First-principles data

transition-state theory on r2SCAN+rVV10 run on a-SiO2 with an OH site density of 4.1 sites/nm², reaction O-H* + HfCl4 → O-HfCl3* + HCl at a full inhibitor layer of 1,2,4-triazole (bound by triazole + OH* → C2H2N3* + H2O; 3.4 per nm²), 1.45 nm² surface unit cell, gas-phase pressure of 10 Pa (remark: not checked against measurements; one patch of a glass that a learned potential made; the slab has a lower form; with estimated vibrations) finished: log10(r_net / s⁻¹) per site at 150 °C, competing reactions neglected = -15.6, log10(r_net / s⁻¹) per site at 250 °C, competing reactions neglected = -10.2, log10(r_net / s⁻¹) per site at 350 °C, competing reactions neglected = -7.5